| Formula | Case | Functional | Y Bader charge q (ground state) [e] |
|---|---|---|---|
| 2H-AlN | (Y(Al)–Zn(Al)) defect complex, charge -1, atom: Y with 5 N at 2.15 to 2.99 Å, part of the defect | r2SCAN meta-GGA | 1.95 |